{"compound": "OsSbAs", "space_group": "Pmn21", "method": "r²SCAN, of the electrons alone", "n": 4.310, "refractive index anisotropy (Δn)": 0.639}
{"compound": "GeS", "space_group": "R3m", "method": "r²SCAN, of the electrons alone, at long wavelengths", "n": 2.514, "refractive index anisotropy (Δn)": 0.712, "experiment": "GeS (Pnma): refractive index 3.5 (single crystal, 298 K, zero-frequency limit, electronic part only)"}